| formula | symmetry | case | theory | remark | result |
|---|---|---|---|---|---|
| clean a-InGaZnO4 slab | - | Si atom (bonded to H and 3 N, and to O of the surface) of intact adsorbed SiH(NMe2)3, θ = 0.86 nm⁻² | PBEsol ΔSCF on r2SCAN+rVV10 geometries | its lab check passed, but had no case like this; one small patch, and a learned potential made the glass; at best metastable, as a reacted form is lower; a bond of the surface opens | silicon 2p3/2 ionisation energy referred to the adsorbate-free surface's vacuum level after calibration against a single measured line 106.82 eV |
| polar orthorhombic (Pca21) HfO2 with Zr on 50% of the cation sites | - | stress-free, one quasi-random Hf16Zr16O64 cell, uniform polarization reversal with the polar and spacer layers swapping roles | DFT (r2SCAN) | not checked against measurements; another path to the same state is lower | activation barrier for ferroelectric switching 70.6 meV per formula unit |
| bare W(100) surface | - | one impact of a neutral 15 eV He atom, normally incident, aimed 0.55 Å from a top-layer W atom and 1.49 Å from one 1.5 Å deep, substrate temperature 0 K, depths relative to the highest substrate atom, negative above it | r2SCAN molecular dynamics | one trajectory, not a mean | kinetic energy of the target slab 74.6 fs into the simulation 0.21 eV |
| monoclinic HfO2 | P21/c | Mg on Hf's site, charge -2, no free-carrier scattering, averaged over directions | r2SCAN + T-matrix and Boltzmann transport | this method missed its lab check on dopants that give free carriers; the defect's scattering is probably a little low; the host's anharmonic force constants fit less well than usual | number density of defects degrading the 300 K lattice thermal conductivity by 10% 5.4e+19 per cm³; number density of defects degrading the 300 K lattice thermal conductivity by 50% 7.8e+20 per cm³ |
| the reactant complex of the gas-phase abstraction SnCl2 + SiH3 → SnCl + SiH3Cl | - | doublet | ωB97X-D3(BJ) | - | tin–chlorine distance for the bond that the reaction cleaves 2.34 Å; Mayer bond order of the Sn–Cl bond broken in the reaction 0.98; d(Si–Cl) for the bond formed by the reaction 3.92 Å; Mayer bond order of the Si–Cl bond formed in the reaction 0.04 |
| amorphous Al2O3 film surface with an areal OH density of 7.2/nm² | - | reaction O-[C4H12NSi]* + MoOF4 → O-MoOF3* + [C4H12NSi]F at a full inhibitor layer of bis(dimethylamino)dimethylsilane (bound by SiMe2(NMe2)2 + H* → SiC4H12N* + C2H7N; 1.8 per nm²), less one molecule per cell,, lateral cell area 1.11 nm², under 10 Pa of gas | transition-state theory on r2SCAN+rVV10 | not checked against measurements; from a constrained structure, not a true saddle; one patch of a glass that a learned potential made; other bonds change too; the slab has a lower form; with estimated vibrations | log10 of the site-normalised net rate (s⁻¹) at 250 °C, parallel reactions not considered 4.2; log10 of the site-normalised net rate (s⁻¹) at 400 °C, parallel reactions not considered 4.2 |
| beta-Si3N4 | P63/m | vacancy of N, charge -2, spin 1/2, on the N site with 3 Si at a mean 1.74 Å, about Cs symmetry, nucleus: N with 3 Si at 1.71 to 1.81 Å, 3.79 Å from the atom with the most spin, mean of 2 alike | r2SCAN on HSE06 geometries | - | ¹⁴N nuclear quadrupole coupling constant -2.35 MHz; Voronoi spin population of the atom 0.014 electrons |
| Ir | Fm-3m | Ir monovacancy at a 1/2⟨110⟩ dislocation whose line makes an angle of 60° with its Burgers vector, b = 1/2⟨110⟩, ξ ∥ ⟨110⟩, (111) glide plane, defect repeated periodically every 8.1 Å along the line | RPBE on PBEsol geometries | the same calculation in r2SCAN missed its lab check in other metals | defect–dislocation binding energy, positive for attraction 0.89 eV |
| acac* + O* → CH3C(O)CHC(CH2)O* + OH* on the Mo(321) surface | - | acac: acetylacetonate | rev-vdW-DF2 | - | stretched C-H bond length in the TS geometry (bond breaking) 1.46 Å; dTS(H-O), forming bond 1.19 Å; ν‡ (magnitude of the imaginary frequency, fixed slab) 1176 cm-1; total net Bader charge of the adsorbed species in the TS geometry -1.88 e; ZPE difference between transition state and initial state -0.06 eV |
| C | Fd-3m | Sb substituting for C at an intrinsic stacking fault (ISF) on (111), in the q = +1 charge state | PBEsol on rescaled r2SCAN geometries (VASP) | not checked against measurements | segregation energy at the site closest to the fault plane (negative = bound) -0.756 eV |
| isolated neutral Rh–Hf diatomic system | - | lowest electronic state found, relative to the separated-atom limit | scalar-relativistic MP2 | not checked against measurements | interatomic potential energy U(r) at r = 1 Å 209.8 eV |
| free-standing (111) slab of nonpolar orthorhombic (Pbcn) Hf0.5Zr0.5O2 with 5 cation layers | - | 4.9 x 5.7 x 5.2 Å reference cell for hkl, interleaved Hf and Zr planes, uncovered surfaces | one-shot HSE06 on r2SCAN+rVV10 orbitals and geometries | not checked against measurements | polymorph energy of the bulk from which the slab was cut, measured from the monoclinic (P21/c) bulk 82.2 meV per cation |
| bare Ru(0001) | - | reaction [C7H5O]* + HfCp(NMe2)3 → NMe2* + [C7H5O]Hf(C5H5)(NMe2)2* (HfCp(NMe2)3 = (cyclopentadienyl)tris(dimethylamido)hafnium) at a full inhibitor layer of benzaldehyde (bound by benzaldehyde → C7H5O* + ½ H2; 2.5 per nm²), 1.57 nm² cell | rev-vdW-DF2//r2SCAN+rVV10 | not checked against measurements; a surface atom is drawn up, over an unknown barrier | reaction energy with the products still adsorbed, referenced to the separated reactants 1.30 eV |
| amorphous SiO2 film surface with an areal OH density of 4.1/nm² | - | reaction [C4H12NSi]* + Mo(CO)6 → [C4H12NSi]Mo(CO)5* + CO at a full inhibitor layer of bis(dimethylamino)dimethylsilane (bound by SiMe2(NMe2)2 + H* → SiC4H12N* + C2H7N; 2.1 per nm²), less one molecule per cell,, lateral cell area 1.45 nm², under 10 Pa of gas | transition-state theory on r2SCAN+rVV10 | not checked against measurements; an unconfirmed saddle; one patch of a glass that a learned potential made; the reference layer relaxed to a lower form; the slab has a lower form; with estimated vibrations | log10 of the first-order pre-exponential factor for reaction of the adsorbed species in s⁻¹ at 250 °C 12.8; log10[k(250 °C)/s⁻¹] for the adsorbed precursor state reacting -3.8 |
| cleavage of the Y–O bond of Y(OH)2(H2O)–OSi(OH)3, a molecular model of yttrium silicate, by H2O2 in aqueous solution with retention of the O–O linkage | - | 3 extra explicit H2O, [etchant] = 1 M, incoming ligand coordinates to the metal first | LC-ωPBE-D3(BJ)/SMD//B3LYP-D4 | this method missed its lab check; the metal has fewer neighbors than in many solids, so may react far more easily than its film; the metal may hold too few waters; ωB97M-V's barriers on metals are below measured ones; forms with a further bridge, which can be much lower, were left out | Gibbs free energy barrier at 25 °C (largest rise from the reactants or any preceding minimum, including off-path minima) 49.7 kJ mol⁻¹; log10 of the per-bond transition state theory rate in s⁻¹ at 25 °C in 1 M etchant 4.1 |
| bare (100) face of Si with tilted dimers in p(2×2) periodicity | - | one impact of a neutral 25 eV H atom, normal incidence, aimed 0.1 Å from the topmost Si atom, impact parameters 0.10 Å to top-layer Si and 1.82 Å to Si lying 1.4 Å below the top, slab temperature 0 K, depth measured from the topmost host atom (negative above it) | r2SCAN molecular dynamics | the pseudopotentials make the closest collision's repulsion too low; one trajectory, not a mean | kinetic energy of the target slab 0.1 fs into the simulation 0.00 eV; kinetic energy of the target slab 1 fs into the simulation 0.00 eV; kinetic energy of the target slab 1.9 fs into the simulation 0.00 eV; kinetic energy of the target slab 2.8 fs into the simulation 0.00 eV; kinetic energy of the target slab 3.9 fs into the simulation 0.77 eV; kinetic energy of the target slab 4.4 fs into the simulation 2.44 eV |
| the gas-phase dissociative electron attachment e⁻ + MoOS2 → MoOS⁻ + S | - | - | ωB97M-V//ωB97X-D3(BJ) | not checked against measurements; unsure, as CCSD(T) disagrees | minimum energy thermochemically required for the reaction at 0 K 1.55 eV |
| bare TiN(100) | - | reaction Ta(NMe2)5 → Ta(NMe2)4* + NMe2* (Ta(NMe2)5 = pentakis(dimethylamido)tantalum), 1.16 nm² cell, gas at 10 Pa | transition-state theory on optB88-vdW//r2SCAN+rVV10 | r2SCAN+rVV10 missed its lab check on sticking probabilities; crowded by its periodic images | Arrhenius activation energy of the reaction from the adsorbed state at 250 °C 1.09 eV; log10[k(250 °C)/s⁻¹] for the adsorbed precursor state reacting 4.3; log10(k_rev/s⁻¹) at 250 °C 4.1; log10 of the site-normalized forward reaction rate in s⁻¹ at 250 °C, treating the reaction as irreversible 0.8 |
| V_Si on the Ir/Si-terminated (010) surface of MnP-type IrSi | - | bulk-terminated surface | DFT (r2SCAN) | not checked against measurements; the perfect crystal would probably distort at 0 K; a lower path may exist; this ideal face wouldn't be stable in equilibrium; the crystal distorts easily, so it may depend on the cell | harmonic TST attempt frequency for the hop across [100] 50 THz; magnitude of the imaginary mode frequency at the saddle point for the hop across [100] 3.2 THz |
| bixbyite In2O3 | Ia-3 | Sb_In center, In position of site symmetry S6, defect charge +2 | DFT (r2SCAN) | - | on-site force constant of Sb along the softest direction 26.9 eV/Å²; on-site force constant of Sb along the intermediate principal axis 36.7 eV/Å²; on-site force constant of Sb along the stiffest direction 36.7 eV/Å² |
| an NbOI2-type monolayer of NbOCl2 | - | relaxed from a polar start | PBEsol with spin-orbit coupling | not checked against measurements | valence band maximum at the S point with respect to the top-surface vacuum level -5.929 eV; conduction band minimum at Y relative to the top vacuum level -5.160 eV |
| gas-phase dissociation SiF2(OEt) → SiF(OEt) + F | - | - | r2SCAN-D4//ωB97X-D3(BJ) | not checked against measurements | BDE at 0 K 4.76 eV |
| F-43m InP containing 7.3×10²⁰ cm⁻³ of Te_P defects (3.7% of P sites) | - | periodic doping, neutral charge state, lattice vectors held at pristine r2SCAN+rVV10 values, SOC off | HSE06 on r2SCAN geometries | not checked against measurements | free electrons per dopant 1; theoretical EC − EV of the undoped host 1.401 eV |
| H_O (one H on an O site) in amorphous In-Ga-Zn oxide with In:Ga:Zn = 1:3:6 | - | EF = EC, with ½O2 and ½H2 as reference states | HISS | a learned potential made the glass; not checked against measurements; some of its traps are shallow in r2SCAN, and may ionise in a larger cell | std. dev. of formation energy over sites, q = -1 0.41 eV |